TM predicts that a neutral vanadium-site vacancy (v_V) (site 9 of 9) in triclinic V9S8 (space group P1, no. 1) (34-atom cell) (remark: doubtful: the average over energy may be far from the value at the Fermi level itself, and can even change the other way) has an average DOS within approximately ±0.4 eV of the Fermi level of 0.650 states/eV per atom. DFT-HSE06 predicts that a neutral N-site vacancy (V_N) (site 4 of 5) in monoclinic Ta3W5C3N5 (space group Pm, no. 6) (32-atom cell) has an average DOS within approximately ±0.4 eV of the Fermi level of 0.300 states/eV per atom. DFT-PBEsol gives B substituting for N (B_N) in hexagonal ZrMo2N3 (space group P6_3/mcm, no. 193) (16.7% B) an average DOS within approximately ±0.4 eV of the Fermi level of 0.344 states/eV per atom. r²SCAN+D3(BJ)+SOC predicts that a neutral Ta-site vacancy (V_Ta) (site 1 of 2) in tetragonal ZrTa3C4 (space group I4/mmm, no. 139) (40-atom cell) has an average DOS within approximately ±0.4 eV of the Fermi level of 0.246 states/eV per atom. WC gives Pt substituting for Al (Pt_Al) (site 1 of 2) in D022 VAl3 (space group I4/mmm, no. 139) (1 in 27) an average DOS within approximately ±0.4 eV of the Fermi level of 0.461 states/eV per atom. DFT-r2SCAN gives a neutral Fe vacancy in Fe3As (space group Pm-3n) (32-atom cell) an average DOS within approximately ±0.4 eV of the Fermi level of 0.580 states/eV per atom, a spin polarization near the Fermi level of -34.75 %, a total spin moment per cell of 61.31 μ_B and a maximum site-projected spin moment of 2.871 μ_B. AM05 gives Ag substituting for Zr (Ag_Zr) in cubic Zr4Co7Ge6 (space group Im-3m, no. 229) (1 in 8) an average DOS within approximately ±0.4 eV of the Fermi level of 0.523 states/eV per atom. DFT-r2SCAN gives a neutral Y vacancy (site 1 of 3) in Y5Pd4Ga (space group P4/mmm) (40-atom cell) an average DOS within approximately ±0.4 eV of the Fermi level of 0.555 states/eV per atom. DFT-HSE06 gives As substituting for Ge (As_Ge) in orthorhombic IrRhGe4 (space group Fddd, no. 70) (1 in 16) an average DOS within approximately ±0.4 eV of the Fermi level of 0.295 states/eV per atom. DFT (LDA) gives the neutral Pt self-interstitial (Pt_i) in trigonal HfPt4Se10 (space group P-3m1, no. 164) (45-atom cell) an average DOS within approximately ±0.4 eV of the Fermi level of 0.235 states/eV per atom. DFT-r2SCAN predicts that a neutral Pt-site vacancy (V_Pt) (4-fold site) in tetragonal Ca2TiPt3Si4 (space group P-4m2, no. 115) (30-atom cell) has an average DOS within approximately ±0.4 eV of the Fermi level of 0.466 states/eV per atom. DFT (LDA) predicts that orthorhombic V11Co (space group Immm, no. 71) has an average DOS within approximately ±0.4 eV of the Fermi level of 1.297 states/eV per atom. DFT-HSE06 predicts that a neutral Si-site vacancy (V_Si) in cubic Co3Si (space group Fm-3m, no. 225) (32-atom cell) (remark: doubtful: the cells may be in different spin or electronic states, so their differences needn't come from the stated change) has an average DOS within approximately ±0.4 eV of the Fermi level of 0.311 states/eV per atom, a spin polarization near the Fermi level of -32.38 %, a total spin moment per cell of 41.97 μ_B and a maximum site-projected spin moment of 2.342 μ_B. OFR2 predicts that tetragonal MgMnPd14 (space group P4/mmm, no. 123) has an average DOS within approximately ±0.4 eV of the Fermi level of 1.228 states/eV per atom, a spin polarization near the Fermi level of -0.06 % and a maximum site-projected spin moment of 4.023 μ_B. HSEsol gives Pb substituting for Ag (next to 6 Ag, 2 Ba and 4 Zn) in BaAg7Zn5 (space group Cm) (1 in 14) an average DOS within approximately ±0.4 eV of the Fermi level of 0.292 states/eV per atom. DFT-r2SCAN gives a neutral Ge interstitial in PdNi7Ge2Si6 (space group Pm) (32-atom cell) an average DOS within approximately ±0.4 eV of the Fermi level of 0.311 states/eV per atom. DFT-r2SCAN predicts that the neutral Al self-interstitial (Al_i) in trigonal LaPtAlO6 (space group P312, no. 149) (27-atom cell) has an average DOS within approximately ±0.4 eV of the Fermi level of 0.476 states/eV per atom. vdW-DF-cx gives Ca2Au3Al4Si2 (space group Cmmm) an average DOS within approximately ±0.4 eV of the Fermi level of 0.321 states/eV per atom. BEEF-vdW predicts that Ti substituting for Zr (Ti_Zr) (next to 6 Al, 7 Au and 1 Ni) in trigonal Zr2NiAu3Al2 (space group P3m1, no. 156) (25% Ti) has an average DOS within approximately ±0.4 eV of the Fermi level of 0.563 states/eV per atom. DFT-PBEsol gives Ca2LaCu (space group P4mm) an average DOS within approximately ±0.4 eV of the Fermi level of 1.144 states/eV per atom. AM05 predicts that orthorhombic ordered Ta0.6Nb0.4C (space group Immm, no. 71) has an average DOS within approximately ±0.4 eV of the Fermi level of 0.342 states/eV per atom. rVV10 predicts that As substituting for S (As_S) (site 4 of 7) in monoclinic NbW3S7Se (space group Cm, no. 8) (1 in 14) has an average DOS within approximately ±0.4 eV of the Fermi level of 0.333 states/eV per atom. HISS predicts that Fe substituting for Ir (site 1 of 2) in Sc2Ir3Rh3B4 (space group P2/m) (1 in 6) has an average DOS within approximately ±0.4 eV of the Fermi level of 0.121 states/eV per atom. DFT-HSE06 predicts that a neutral Nb-site vacancy (V_Nb) (site 1 of 2) in tetragonal Sr4Nb3O10 (space group I4/mmm, no. 139) (34-atom cell) has an average DOS within approximately ±0.4 eV of the Fermi level of 0.037 states/eV per atom.